compound & symmetry & system & theory & remark & result \\
\hline
TaNb6Al & I4/mmm & (310) surface & DFT (r2SCAN) & - & surface energy 2.47 J/m2 \\
YMg2Si2 & P4/mmm, tetragonal & - & DFT (r2SCAN) & - & energy of formation -0.43 eV/atom \\
K2InGaSn4 & Cc, monoclinic & temperature: 300 & derived from AMSET without the carriers' screening of phonons (r2SCAN's bands fitted to HSE06's, with spin-orbit coupling), and from the phonons' Boltzmann equation (r2SCAN+rVV10) & - & peak figure of merit with electrons at 900 K for the lattice scaled from 300 K 4.78 \\
CuNiO2 & Cmmm, orthorhombic & - & r2SCAN+U & - & bulk modulus 192 GPa \\
tantalum orthoborate (TaBO4) & I4_1/amd, tetragonal & temperature: 300 & DFT (r2SCAN) & - & lattice thermal conductivity in its best direction at 300 K by the Boltzmann equation in r2SCAN 51.82 W/(m K); mean lattice thermal conductivity with one isotope of each element at 300 K by the Boltzmann equation in r2SCAN 46.12 W/(m K); share of the heat-carrying phonons' scattering that is by four-phonon collisions at 300 K by the Boltzmann equation in r2SCAN 2.5 %; free path beyond which half of the heat is carried at 300 K by the Boltzmann equation in r2SCAN 188.5 nm; lattice thermal conductivity along a at 300 K by the Boltzmann equation in r2SCAN 43.03 W/(m K); lattice thermal conductivity along b at 300 K by the Boltzmann equation in r2SCAN 43.03 W/(m K) \\
Na3Li3Ge2 & P63/mcm & - & DFT (r2SCAN) & - & energy of formation -0.13 eV/atom \\
Li3MgHf8Zr4N16 & P4/mmm, tetragonal & - & DFT (r2SCAN) & - & net moment 0.00 μB/atom \\
Ni2ZnIn & Fm-3m, cubic & - & DFT (r2SCAN) & - & net moment 0.00 μB/atom \\
lead(II) selenide (PbSe) & Cmcm, orthorhombic & - & HSE06 with spin-orbit coupling & - & excess of the least direct gap over the band gap by HSE06 with spin-orbit coupling 0.06 eV; narrowing of HSE06's band gap by spin-orbit coupling 0.45 eV \\
CsGa5Te8 & I-4m2, tetragonal & temperature: 300 & Boltzmann equation in r2SCAN+rVV10 & - & mean lattice thermal conductivity at 300 K by the Boltzmann equation in r2SCAN 1.42 W/(m K); lattice thermal conductivity in its worst direction at 300 K by the Boltzmann equation in r2SCAN 1.25 W/(m K); ratio of the best direction's lattice thermal conductivity to the worst's at 300 K by the Boltzmann equation in r2SCAN 1.40; mean width of the phonons, as a share of their frequency, at 300 K by the Boltzmann equation in r2SCAN 1.14 %; share of the lattice thermal conductivity that is tunnelling between modes at 300 K by the Boltzmann equation in r2SCAN 7.28 % \\
KYCd2Te4 & P-3m1, trigonal & bands: hse06, direction: fastest, kelvin: 300, field: 100, length: 50 & ensemble Monte Carlo (on r2SCAN's valleys corrected by HSE06) & - & maximum drift velocity of electrons 0.60 10⁷ cm/s; field at which electrons reach 90% of their maximum velocity 88 kV/cm; drift velocity of electrons at 100 kV/cm 0.58 10⁷ cm/s; mean energy of electrons at 100 kV/cm 0.149 eV; mean velocity of electrons over their first 50 nm at 100 kV/cm 0.59 10⁷ cm/s; electron mobility along the field by Monte Carlo 71 cm²/(V s) \\
orthorhombic perovskite strontium zirconium oxide & Pnma, orthorhombic & (121) facet & DFT (r2SCAN) & - & surface energy 1.32 J/m2 \\
SrBiSb & Cmmm & - & r2SCAN+rVV10 & - & shear modulus 23 GPa; Young's modulus 57 GPa \\
Ba3Al4O9 & P-31c, trigonal & - & DFT (PBEsol) & - & energy of formation -2.91 eV/atom \\
CsHgInSe3 & C2/c, monoclinic & - & r2SCAN+rVV10 & - & volume 33.1 Å³/atom \\
ZnFeOF3 & P2_1/m, monoclinic & - & r2SCAN+U & - & calculated band gap 2.54 eV \\
CaFe2O4-type monocalcium gallate & - & - & hybrid DFT (HSE06) & - & calculated least direct gap 5.18 eV; calculated band gap with spin-orbit coupling 5.08 eV \\
Cs2HgBr3Cl & Pnma, orthorhombic & - & r2SCAN+rVV10 & - & energy of formation -1.50 eV/atom \\
Ba2BiCdO6 & R-3 & - & DFT (r2SCAN) & - & root-mean-square Fermi velocity 3.06 10⁵ m/s; plasma frequency along a 2.42 eV; plasma frequency along b 2.42 eV; plasma frequency along c 2.65 eV \\
NbBeSi & P63/mmc & spin-orbit: if heavy & DFT (r2SCAN) & - & logarithmic mean energy of the phonons that couple in r2SCAN, with any correction for spin-orbit coupling 23.4 meV; London penetration depth without defects in r2SCAN, with any correction for spin-orbit coupling 45 nm; coherence length without defects in r2SCAN, with any correction for spin-orbit coupling 1514 nm; product of λ and the phonons' mean square energy in r2SCAN, with any correction for spin-orbit coupling 388 meV² \\
Cs3Rh2Cl9 & P6_3/mmc, hexagonal & - & r2SCAN+rVV10 & - & density 3.93 g/cm³; energy above competing phases -42 meV/atom; cohesive energy 3.46 eV/atom \\
Ba2La4CuPtO10 & Cmmm & - & r2SCAN+U & the magnetic order is undecided & net moment 0.06 μB/atom \\
TiSi39C40 & Pm & - & Meep, on r2SCAN with the gap of HSE06 & - & efficiency of a flat lens's zone at 532 nm 68 % \\
BiInSe2 & C2, monoclinic & - & DFT (r2SCAN) & - & net moment 0.00 μB/atom \\